Calculated properties

crystal, symmetry, method, refractive index at long wavelengths, electronic permittivity, refractive index at 589 nm, birefringence at long wavelengths, birefringence at 589 nm, onset of direct absorption at 1 per μm [eV]
tetragonal BeCdGe2P4, #82, r²SCAN shifted to the HSE06 gap, 3.12, 9.71, 3.60, 0.038, 0.079, 2.14